When calcium ferrite-type CaAl2O4 is calculated with the study of doping limits (r²SCAN, against HSE06's band edges), the E_pin(p-type) − E_VBM is 0.83 eV. When LaNiRhGa2 in P4/nmm is calculated with r2SCAN, the ρ is 8.14 g/cc, the decomposition energy ΔEd (compound minus competing phases) is -8 meV per atom, the cohesive energy per atom is 4.68 eV per atom and the D(EF) is 0.47 per eV per atom.